monoclinic GaIn3Te10 (Cm)
functional: rev-vdW-DF2
ΔEf: -0.20 eV/atom

(11-20) rhombohedral Ni5PdCo2 surface (R3m), thickness t = 6.3 Å
functional: PET-OMat-S (machine-learned potential)
γ_surf: 2.11 J m⁻²

MgHgZn2S4 (R3m), (11-20) surface, 5.9 Å film
functional: DFT-HSE06
electron affinity χ: 3.42 eV

HgZn2O3 (Fdd2), (010) surface, 15.3 Å film
functional: DFT-HSE06
electron affinity χ: 4.93 eV

monoclinic Al2Sc3YN6 (Pm)
functional: DFT-PBEsol
density: 4.411 g cm⁻³
average nearest-neighbour interatomic distance: 2.040 Å
cell parameter a: 5.494 Å
unit-cell parameter b: 3.148 Å
cell length c: 7.878 Å
β (conventional cell): 91.64 degrees

monoclinic Si4C3Ge (Pm), neutral antisite C on the Si sublattice (next to 3 C and 1 Ge), 32-atom cell, chemical potentials of the pure elements
functional: optB88-vdW
remark: doubtful: it includes the strain energy of another functional's geometry
energy of formation: 1.96 eV

rhombohedral Sn6InCuAu4 (R3)
functional: SOGGA11
density of states within about 0.4 eV of the Fermi energy: 0.393 states/eV per atom

(100) orthorhombic SnAg5 surface (Cmmm), thickness t = 6.3 Å
functional: EV93
WF: 3.63 eV

hexagonal InAu2La3Mg3 (P-62m)
functional: MS-B86bl
density of states within about 0.2 eV of the Fermi energy: 0.780 states/eV per atom

orthorhombic Sr2SnO4 (strontium orthostannate) (Cmce), Re atom occupying a Sn lattice site, 1 of 4 replaced
functional: optPBE-vdW
calculated HOMO-LUMO energy gap ΔEHL: 0.870 eV

trigonal Al4GaIn3P8 (P3m1), neutral antisite Ga on the In sublattice (site 1 of 3), 48-atom cell, chemical potentials of the pure elements
functional: PBEsol+D3
remark: doubtful: it includes the strain energy of another functional's geometry
energy of formation: -0.36 eV

rhombohedral Au4ScMg2Sr (R-3m), neutral antisite Mg on the Sc sublattice, 32-atom cell, chemical potentials of the pure elements
functional: DFT (LDA)
remark: doubtful: it includes the strain energy of another functional's geometry
energy of formation: 0.71 eV

(11-20) trigonal CrLiCs2Br6 surface (P-3m1), thickness t = 11.2 Å
functional: vdW-DF2
remark: doubtful: it includes the strain energy of another functional's geometry
γ_surf: 0.26 J m⁻²

triclinic Al2AgCuSTe3 (P1)
functional: DFT-HSE06
calculated electronic band gap: 2.10 eV

orthorhombic VWS4 (Pmma), 2D sheet, 2-layer-thick film
functional: r2SCAN+D3(BJ)
density of states within about 0.2 eV of the Fermi energy: 0.444 states/eV per atom

monoclinic NbTa2CaO8 (Cm)
functional: DFT-r2SCAN
avg. distance from Nb to its 5 NNs: 2.033 Å
avg. distance from Ta to its 5 NNs: 1.973 Å